## trigonal ScCu3Al2O6 in P-3m1
DFT-LDA results
remark: doubtful
hole mass (harmonic mean over directions): 1.392 m_e

## monoclinic B4NP2As in Cm
N12 results
hole mass (harmonic mean over directions): 0.272 m_e

## monoclinic Rb2YSbTe4 in P2/m
GGA-PBEsol results
remark: doubtful
hole mass (harmonic mean over directions): 0.385 m_e

## Pb3Sn3Se4S2 in P1
DFT-LDA results
remark: doubtful: the gap is so narrow that the bands may be inverted
hole mass (harmonic mean over directions): 0.240 m_e

## rhombohedral ZnSiO3 (zinc metasilicate) in R32
GGA-PBEsol results
remark: doubtful
hole mass (harmonic mean over directions): 1.278 m_e

## tetragonal AgAlSnTe4 in I-4
DFT-LDA results
hole mass (harmonic mean over directions): 0.197 m_e

## monoclinic BiNbO4 (bismuth orthoniobate) in P2/c
GGA-PBEsol results
hole mass (harmonic mean over directions): 0.887 m_e
shear modulus (Hill average): 55.54 GPa
Young's modulus (Hill average): 146.6 GPa
Poisson's ratio (Hill average): 0.320
longitudinal speed of sound in a polycrystal: 5.202 km/s

## orthorhombic TlHBr in Immm
GGA-PBEsol results
hole mass (harmonic mean over directions): 0.529 m_e

## rhombohedral La6MoO12 in R-3
TM results
hole mass (harmonic mean over directions): 2.833 m_e

## rhombohedral InGeTe3 in R-3
r2SCAN+rVV10 results
remark: doubtful
hole mass (harmonic mean over directions): 0.541 m_e

## trigonal TlCdAsCl6 in P312
MGGAC results
hole mass (harmonic mean over directions): 1.222 m_e

## rhombohedral ZnHfO3 in R3c
DFT-LDA results
hole mass (harmonic mean over directions): 2.628 m_e

## half-Heusler TaPtGa
MS2 results
hole mass (harmonic mean over directions): 0.255 m_e

## tetragonal BaSiN2 in I-42d
r²SCAN results
hole mass (harmonic mean over directions): 0.746 m_e

## monoclinic Sr2Ca2SiGeO8 in C2
r²SCAN results
remark: doubtful
hole mass (harmonic mean over directions): 2.016 m_e

## monoclinic Na2ZnGeSeS3 in Cm
GGA-PBEsol results
remark: doubtful
hole mass (harmonic mean over directions): 0.996 m_e

## rhombohedral CaIn2PbCl6 in R3
vdW-DF results
hole mass (harmonic mean over directions): 3.836 m_e

## As2OSe2 in P21
rMGGAC results
hole mass (harmonic mean over directions): 0.301 m_e

## BaSiTe3 in P-1
MS-PBEl results
remark: doubtful
hole mass (harmonic mean over directions): 0.959 m_e

## orthorhombic Fr3CsBr4I4 in Amm2
SOGGA results
hole mass (harmonic mean over directions): 0.711 m_e

## triclinic ordered HgAs1.25P0.75 in P1
HISS results
remark: doubtful
hole mass (harmonic mean over directions): 0.494 m_e

## Ag3AuS2 in R32
r²SCAN results
hole mass (harmonic mean over directions): 0.888 m_e

## tetragonal LiCdPSe4 in I-4
mBJ results
hole mass (harmonic mean over directions): 1.016 m_e

## orthorhombic Cs2Pb2I2Cl3Br in Amm2
r²SCAN results
hole mass (harmonic mean over directions): 0.244 m_e
highest zone-centre vibration of the computed cell: 216.8 cm⁻¹

## rhombohedral Cd6PbTe7 in R3m
GGA-PBEsol results
hole mass (harmonic mean over directions): 0.300 m_e

## tetragonal ordered In0.6Ga0.4Sb in I-4m2
AK13 results
remark: doubtful: the gap is so narrow that the bands may be inverted
hole mass (harmonic mean over directions): 0.054 m_e

## rhombohedral K5H4F in R-3m
r²SCAN results
hole mass (harmonic mean over directions): 2.395 m_e

## hexagonal MgCdZnTe3 in P63mc
r²SCAN results
hole mass (harmonic mean over directions): 0.339 m_e

## CaSiO2S in P4mm
GGA-PBEsol results
remark: doubtful
hole mass (harmonic mean over directions): 1.274 m_e

## La6N2O2SeS3 in Cm
r2SCAN+D3(BJ)-ATM results
remark: doubtful
hole mass (harmonic mean over directions): 2.823 m_e

## SnCdSeTe in P63mc
r2SCAN+rVV10 results
hole mass (harmonic mean over directions): 0.299 m_e

## trigonal Ba3CaFe2O9 in P-3m1
GGA-PBEsol results
remark: not the ground state; doubtful: the gap is so narrow that the bands may be inverted
hole mass (harmonic mean over directions): 1.409 m_e